formula	symmetry	theory	computed bandgap energy [eV]
hexagonal Ti2RuO	P6_3/mmc	r2SCAN meta-GGA	0.00